First-principles data

When a surface Si atom (bonded to 3 N, and to O of the adsorbate; 0.2 Å below the adsorbate-free surface's top heavy atom) beside intact adsorbed N2O on pristine β-Si3N4(0001) (coverage 0.67 per nm²) is calculated with PBEsol ΔSCF on r2SCAN+rVV10 geometries (remark: its lab check passed, but had no case like this; the surface is metastable, as it has a lower form), the Si 2p3/2 binding energy (referenced to the vacuum level of the adsorbate-free surface, calibrated to one measured line) is 108.04 eV and the ΔEB(Si 2p3/2) relative to the substrate line is 1.31 eV. We ran HISS on silicon dangling bond with two N neighbors and one O neighbor, near the interface between Si(001) and Si4O5N2 (1.9 Å into the amorphous Si4O5N2 from interface 1, total charge 0, reaction: Si• + HF → Si-F + H) (remark: one path at one site in one model; the bonds that change differ from those named; may include a change elsewhere in the stack; not checked against measurements) and found that its reaction energy for infinitely separated reactants and products is -0.89 eV. We ran r2SCAN+rVV10//rev-vdW-DF2 on Ta(CH3O)(NH2)* → Ta(CH3OH)(NH)* on the N-terminated ε-TaN(10-11) surface (remark: this method puts whole depositions too far uphill) and found that its reaction energy for separately adsorbed reactants and products is 1.20 eV. When Zn2SnO4 (P4122) containing 7.7×10²⁰ cm⁻³ substitutional Hf on Zn sites (3.12% site fraction) (periodic array of neutral dopants, site beside 6 O, at the undoped r2SCAN lattice, no spin-orbit coupling) is calculated with TASK on r2SCAN geometries (remark: the same calculation in HSE06 missed its lab check), the electron optical mass parallel to c for the rigid-band host at equal carrier concentration is 0.482 m0 and the optical effective mass normal to c of the undoped host at the same electron density in the rigid-band approximation is 0.489 m0. When the reaction W(CO)6 → W(CO)5* + CO* (dissociative adsorption) on pristine TiN(100) surface (1.16 nm² cell) is calculated with rev-vdW-DF2//r2SCAN+rVV10 (remark: r2SCAN+rVV10 missed its lab check on barriers; a higher saddle may lie on the way; its electronic state is in doubt; the saddle covers only a later part of the step; the saddle covers only part of the step; the saddle may be that of another motion), the reverse barrier height Eb,rev is 0.65 eV. When a vanadium interstitial in diamond-cubic Ge [Fd-3m, cubic] (at the measured lattice, charge +1, spin 2, about Td symmetry, nucleus: Ge with 4 Ge at 2.44 to 2.45 Å, 6.19 Å from the atom with the most spin, mean of 12 alike) is calculated with PBEsol on HSE06 geometries (remark: not a gapped ground state in this method; the isotropic part lacks core polarization), the a_iso(⁷³Ge) is -2.39 MHz and the ⁷³Ge axial hyperfine parameter b (defined by A∥ = a + 2b) is -0.03 MHz. We ran r2SCAN on a Si dangling bond (backed by two Si and one O) near the interface of Al2O3 on Si(001) (0.6 Å into the Si from interface 2, the lower (001) face of Si against Al2O3, total charge 0, reaction: Si• + HF → Si-F + H) (remark: one path at one site in one model; the released atom ends up bonded, not free; an end point may not be fully relaxed; the path dips below its start; not checked against measurements) and found that its initial-state energy on the reaction path, measured from the bare neutral dangling bond and isolated HF is -0.25 eV. We ran ωB97X-D3(BJ) on the reactant complex of the gas-phase protolysis CuI + (CH3)3CNH2 → Cu((CH3)3CNH) + HI (singlet) and found that its Cu–I distance (bond broken in the reaction) is 2.38 Å, its Mayer bond order of the Cu–I bond broken in the reaction is 1.02, its H–N distance (bond broken in the reaction) is 1.02 Å, its Mayer bond order of the H–N bond broken in the reaction is 0.96, its r_Cu–N (bond formed during the reaction) is 1.97 Å and its Cu-N MBO (bond formed on reaction) is 0.50. When Ga/Ir(100) (single adatom) is calculated with transition-state theory on RPBE with r2SCAN+rVV10's prefactor (remark: the same calculation in r2SCAN+rVV10 missed its lab check on barriers), the adatom hop rate per path along the easy diffusion direction at 25 °C is 14 s⁻¹, the adatom hop rate per path along the easy diffusion direction at 100 °C is 3100 s⁻¹, the adatom hop rate per path along the easy diffusion direction at 250 °C is 1.5e+06 s⁻¹ and the adatom hop rate per path along the easy diffusion direction at 400 °C is 4.5e+07 s⁻¹. When the band of the umbrella of CH3 bonded to Si (3 modes per cell) at the reacting site after the step SiMe3(NMe2) → SiMe3* + NMe2* on bare Au(111) surface (1.2 nm² cell) is calculated with PBEsol (remark: such values missed their lab check in r2SCAN+rVV10; the real surface's full reconstruction is left out; the product may have lower forms), the intensity-weighted harmonic frequency ΣI_iω_i/ΣI_i is 1195 cm^-1. When an O atom (bonded to 2 Ga and 1 Zn; 2.69 Å from the defect) at an O vacancy (charge 0; the missing O was bonded to 3 Ga; nearest metals Ga at 1.3 Å, Ga at 1.8 Å, Ga at 2.9 Å, Zn at 3.4 Å and Ga at 3.5 Å) in a-GaZnO (Ga:Zn = 2:1) is calculated with HSE06 on r2SCAN geometries (remark: such values missed their lab check; a learned potential made the glass; includes a lasting rearrangement of the glass; the sign means little, as η is near 1), the C_Q(¹⁷O) is -5.18 MHz. We ran harmonic transition-state theory on r2SCAN+rVV10//rev-vdW-DF2 on I loss from SiH2I2* to give SiH2I* and I* on the Si-terminated (111) facet of C54-type TiSi2 already carrying 8.8 Si adatoms per nm² (1.36 nm² cell) (remark: the same calculation in rev-vdW-DF2 missed its lab check on clean surfaces' barriers) and found that its log10 of the forward rate constant in s⁻¹ at 200 °C is 7.5, its log10 of the forward rate constant in s⁻¹ at 300 °C is 8.4, its log10 of the forward rate constant in s⁻¹ at 400 °C is 9.0, its log10 of the reverse rate coefficient in s⁻¹ per surface site at 300 °C, for unit coverages of the reacting species is 1.5 and its log10 of the fraction of gas-phase collisions with the surface that lead to reaction at 300 °C is -4.1. We ran PBEsol on the band of the symmetric Ru-Mo stretch of Mo bonded to three Cl and four Ru (mixed with the motion of the slab's own bonds; Mo-Cl stretch of Cl bonded to Mo and Ru; one mode per cell) at the reacting site after the step MoCl4* → MoCl3* + Cl* (earlier: MoCl5 dissociates at its bond to Cl) on bare Ru(0001) surface (1.0 nm² cell) (remark: such values missed their lab check in r2SCAN+rVV10; the product may have lower forms) and found that its harm. freq. is 310 cm^-1. We ran r2SCAN on a Ga atom (bonded to 4 O; 3.43 Å from the defect) at an O vacancy (charge 0; the missing O was bonded to 3 Ga; nearest metals Ga at 1.7 Å, Ga at 2.2 Å, Ga at 2.2 Å, Ga at 3.4 Å and Ga at 3.5 Å) in a-InGaO (In:Ga = 1:5) (remark: not checked against measurements; a learned potential made the glass; includes a lasting rearrangement of the glass; with the core hole its sign may differ) and found that its initial-state ΔBE(Ga 1s) vs. the Ga mean in the defect-free film is 0.10 eV and its initial-state contribution to the Ga 1s binding energy shift, referenced to the same atom with no defect present is 0.22 eV. When iridium diffusion by exchange with a vacancy in VN [P-6m2, hexagonal] (on V's site, paired with a vacancy of V) is calculated with RPBE on r2SCAN geometries (remark: not checked against measurements), the vacancy–solute binding energy, positive for attraction is 0.77 eV. We ran PBEsol on r2SCAN+rVV10 geometries on a freestanding HfO2 membrane with (101) faces and 8 cation layers, derived from the monoclinic P21/c polymorph (with 3 H2O taken up on each face per 41 Å² cell) (remark: the same calculation in r2SCAN+rVV10 missed its lab check) and found that its surface energy σ (mean of both faces, relative to the crystal and free H2O at 0 K) is -0.04 J/m2 and its adsorption energy per H2O relative to the bare film (negative if favorable) is -1.533 eV.